- I4/mmm ZrH2(101) on Fm-3m Cu(111), fit 2: r²SCAN+rVV10 work of separation W<sub>sep</sub> 2.51 J m⁻², shortest interfacial contact distance 1.81 angstrom, contact potential difference Φ(film) − Φ(substrate) -1.17 eV
- CrSi2-type niobium digermanide (0001) deposited on fcc copper(111): r²SCAN+rVV10 work of separation W<sub>sep</sub> 3.31 J m⁻², shortest interfacial contact distance 2.47 angstrom, contact potential difference Φ(film) − Φ(substrate) -0.517 eV
- cubic silver molybdate (111) deposited on hexagonal molybdenum diselenide (0001): r²SCAN+rVV10 work of separation W<sub>sep</sub> 0.561 J m⁻², shortest interfacial contact distance 2.81 angstrom, interface dipole 1.43 eV
- tetragonal tungsten disilicide (001) deposited on rock-salt niobium nitride (100): r²SCAN+rVV10 work of separation W<sub>sep</sub> 3.51 J m⁻², shortest interfacial contact distance 1.77 angstrom, contact potential difference Φ(film) − Φ(substrate) 1.36 eV